Simulation summary

AM05+SOC run on WMoAl10 in P312 (remark: doubtful: it includes the strain energy of another functional's geometry) finished: formation energy per atom = -0.2 eV atom⁻¹